a single Mo adatom at a close-packed step of V(110) | PBEsol (remark: the adatom is metastable, as it's lower once it enters or rearranges the surface) | shortest distance to an V atom at the bottom of the step 2.29 Å | net Bader charge at the bottom of the step -0.64 e | absolute Hirshfeld spin moment at the foot of the step 0.00 μB